Pd5AuIn6 (P2/m, #10), neutral Au_Pd defect (site 1 of 3), supercell size: 24 atoms by DFT-r2SCAN (remark: doubtful) → density of states within about 0.4 eV of the Fermi energy 0.296 states/eV per atom
Hf2Ti2Te3S3Se2 (P1, #1) by rev-vdW-DF2 → cell volume per atom 24.4 Å3/atom
PtPdSi2 (010) (P21/m, #11), 3.6 Å thin film by DFT-r2SCAN → nearest-neighbor distance averaged over all atoms 2.405 Å, vertical distance between the film's topmost and bottommost nuclei 2.551 Å, minimum distance between any two atoms 2.395 Å
BaSrMg2Bi4 (I4mm), Sb substituting for Bi (site 2 of 3), 1 in 20 by DFT-PBEsol → ΔE_sub -0.28 eV
Cu3O2F2 (P21/c, #14) by MS-B86bl → calculated bandgap energy 0.58 eV
NbMo3As6 (Cm, #8), neutral V_As defect (site 4 of 6), supercell size: 30 atoms by TM → density of states within about 0.4 eV of the Fermi energy 0.481 states/eV per atom
Ni3Si4 (R-3m, #166) by DFT-PBEsol → density of states within about 0.4 eV of the Fermi energy 0.315 states/eV per atom
Sc2TiZn6 (10-10) (P6/mmm, #191), 12.8 Å thin film by DFT-r2SCAN → WF 4.32 eV
Rb4AuI2Cl (P2/m, #10), F_Cl defect, 1/4 substitution by r²SCAN+D3(BJ)-ATM → ΔE_sub -0.68 eV
ScMnGe (P4/nmm), (001) surface, 6.7 Å film by DFT-PBEsol → E_surf 1.02 J/m^2
Sn2Pt3S3Se7 (P3m1) by DFT-HSE06 → density of states within about 0.4 eV of the Fermi energy 0.068 states/eV per atom
Cd4S3Se (P-4m2, #115), neutral V_Cd defect (next to 2 S and 2 Se), supercell size: 32 atoms by DFT-r2SCAN (remark: doubtful: the moment doesn't fit the electron count, so bands are partly filled on this k-mesh) → net spin magnetic moment per cell 0.774 μ_B, maximum spin magnetic moment on a single atom 0.284 μ_B
YMnAlS4 (Imma), neutral Y-on-Mn antisite defect, periodic cell with 28 atoms by SOGGA (remark: not the ground state) → density of states within about 0.4 eV of the Fermi energy 0.127 states/eV per atom, spin polarization around the Fermi energy -38.51 %, net spin magnetic moment per cell 14.19 μ_B, maximum spin magnetic moment on a single atom 4.181 μ_B
Pt8Pd (110) (I4/mmm, #139), 11.7 Å thin film by DFT-HSE06 → WF 5.81 eV
Mg6Sc6Zr2Ti (Fmmm) by DFT-r2SCAN → density of states within about 0.4 eV of the Fermi energy 0.827 states/eV per atom, E_mix (ref. Mg2Sc2Zr and Mg2Sc2Ti, both I4/mmm) 2.953 meV/atom
YbAu3 (001) (Pmmn, #59), 10.4 Å thin film by MS-PBEl (remark: doubtful: it includes the strain energy of another functional's geometry) → E_surf 0.85 J/m^2